First-principles data

Q: What does HSE06 hybrid DFT give for an O vacancy with added H near the interface of amorphous HfO2 on amorphous SiO2 (5.5 Å into the amorphous HfO2 from interface 1) (remark: one site in one model; the passivant doesn't stay bonded at the defect; this method missed its lab check)?
A: The Fermi contact coupling of 177Hf at the atom carrying the most spin, charge state +2 is 196.7 MHz.